TASK on r2SCAN geometries run on SnO₂ (P42/mnm) doped on the Sn site at an atomic ratio Mo/(Mo+Sn) of 6.25% (1.7×10²¹ cm⁻³), neutral dopants arranged periodically, fixed undoped r2SCAN cell, without spin-orbit interaction (remark: not checked against measurements) finished: calculated mean energy of the second-lowest majority-spin Mo d level in the gap (above the valence band edge) = 2.47 eV, calculated bottom of the second-lowest majority-spin Mo d level in the gap (above the valence band edge) = 2.44 eV, calculated top of the second-lowest majority-spin Mo d level in the gap (above the valence band edge) = 2.52 eV, filling of the second-lowest majority-spin Mo d level in the gap = 100 %, share on Mo of the second-lowest majority-spin Mo d level in the gap = 72 %